Computed values

HISS predicts that P on the O site in monoclinic HfO2 (at the O site with 4 Hf neighbors (average distance 2.20 Å), spin moment 0 μB in the +5 charge state and 1 μB in the +4 charge state, with the +5 charge state in a metastable structure) (remark: it has rearranged away from the named sites; one charge is never the lowest (negative U); an unsure charge correction) has a ΔQ (+5/+4) of 6.81 amu^½ Å and a max. atomic displacement, +5/+4 of 0.87 Å.